When Hf substituting for Ru at the (10-11) coherent twin boundary in hexagonal Ru [No. 194] is calculated with RPBE on r2SCAN geometries (remark: not checked against measurements; the reference site may not be converged), the segregation energy (on the tighter site in the fault plane, negative if bound) is 0.270 eV and the segregation energy (on the lowest site near the fault, negative if bound) is -0.511 eV.

We ran PBEsol on r2SCAN geometries on Ge occupying the Ru site at the (110) glide plane, sheared to the top of the [001] slip barrier, in cubic RuAl [No. 221] (remark: not checked against measurements; the straight path's top, though a path that relaxes sideways is lower) and found that its segregation energy (on the site near the fault that is lowest in r2SCAN, but not in this method, negative if bound) is 0.008 eV.

When N-site Ge at the (111) ISF in cubic AlN [No. 216] (defect charge of -1) is calculated with HSE06 on r2SCAN geometries (VASP) (remark: not checked against measurements; uncertain by about 0.02 eV from the potential step across the fault), the segregation energy (on the site nearest the fault plane, negative if bound, from the side of the polar fault on which the guest's energy is lower) is 0.526 eV and the segregation energy (on the lowest site near the fault, negative if bound, from the side of the polar fault on which the guest's energy is lower) is 0.094 eV.

When Pt-site P at the (111) ISF in cubic Pt [No. 225] is calculated with r2SCAN meta-GGA (remark: not checked against measurements; a lower structure may be missing), the segregation energy (on the site nearest the fault plane, negative if bound) is -0.205 eV.

We ran rev-vdW-DF2 on the H_Ni defect 1.4 Å beneath the Al-terminated (100) surface of NiAl (H in a side position in the vacancy, including vacancy formation) (remark: this method missed its lab check on pure metals; metastable, as the impurity lies lower away from the site; reference state: run without spin, though it may be magnetic) and found that its segregation energy (from the like site 4.3 Å deep, negative if this site is favored) is -0.27 eV.

We ran PBEsol on r2SCAN geometries on interstitial He at the intrinsic stacking fault on (111) in ZnS [F-43m] (charge 0) (remark: not checked against measurements) and found that its segregation energy (on the lowest site in the fault, negative if bound) is -0.177 eV.

When substitutional Rh at the Si site 0.6 Å below the Co/Si-terminated CoSi(100) surface is calculated with r2SCAN+rVV10 on rescaled rev-vdW-DF2 geometries (remark: the same calculation in rev-vdW-DF2 missed its lab check on pure metals; the slab may have a lower magnetic state), the segregation energy (from the like site 4.4 Å deep, negative if this site is favored) is -0.58 eV.

When Mg on Au's site at the coherent twin boundary on (111) in Au [Fm-3m] is calculated with PBEsol on rescaled r2SCAN geometries (VASP) (remark: not checked against measurements), the segregation energy (on the site nearest the fault plane, negative if bound) is -0.007 eV and the segregation energy (on the lowest site near the fault, negative if bound) is -0.012 eV.

When P substituting for Ag at the (111) coherent twin boundary in cubic Ag [No. 225] is calculated with PBEsol on rescaled r2SCAN geometries (VASP) (remark: not checked against measurements), the segregation energy (on the site nearest the fault plane, negative if bound) is -0.040 eV.

When In-site Mn at the (111) ISF in cubic InP [No. 216] (defect charge of -1) is calculated with r2SCAN (VASP) (remark: not checked against measurements; uncertain by about 0.005 eV from the potential step across the fault), the segregation energy (on the site nearest the fault plane, negative if bound, from the side of the polar fault on which the guest's energy is lower) is 0.026 eV and the segregation energy (on the lowest site near the fault, negative if bound, from the side of the polar fault on which the guest's energy is lower) is 0.004 eV.

We ran rev-vdW-DF2 on Cu substituted for one N atom 2.1 Å below the TiN(100) surface (remark: this method missed its lab check on pure metals; reference state: run without spin, though it may be magnetic) and found that its segregation energy (from the like site 4.3 Å deep, negative if this site is favored) is 0.06 eV.

When the He interstitial at a 1SSF(3,1) on (0001) in hexagonal SiC [No. 186] (4H polytype, Zhdanov notation read towards the Si face, charge state 0) is calculated with r2SCAN (VASP) (remark: not checked against measurements), the segregation energy (on the lowest site near the fault's middle, negative if bound) is -0.009 eV.

When Ir substituting for one Si atom in the top layer of Si/Ti-terminated Ti5Si3(0001) is calculated with RPBE on rescaled rev-vdW-DF2 geometries (remark: the same calculation in rev-vdW-DF2 missed its lab check on pure metals; reference state: run without spin, though it may be magnetic), the segregation energy (from the like site 5.1 Å deep, negative if this site is favored) is -0.22 eV.

When Fe substituting for Nb at the unstable stacking fault for 1/2[1-11] slip on (110) in cubic Nb [No. 229] is calculated with r2SCAN meta-GGA (remark: not checked against measurements), the segregation energy (on the site nearest the fault plane, negative if bound) is 0.003 eV and the change in the fault energy per 1% of sites (estimated for a dilute random solution) is 1.7 mJ/m².

We ran PBEsol on r2SCAN geometries on interstitial nitrogen atom at an I₂-type stacking fault on (0001) in hexagonal Hf [No. 194] (remark: not checked against measurements) and found that its segregation energy (on the lowest site in the fault, negative if bound) is -0.036 eV.

We ran r2SCAN+rVV10 on rescaled rev-vdW-DF2 geometries on one H atom replacing one Si atom 2.7 Å under the Si-terminated (011) face of IrSi (unit cell with b < a < c) (remark: the same calculation in rev-vdW-DF2 missed its lab check on pure metals; reference state: a whole plane shifted sideways, so it may depend on the slab's size) and found that its segregation energy (from the like site 4.5 Å deep, negative if this site is favored) is 0.11 eV.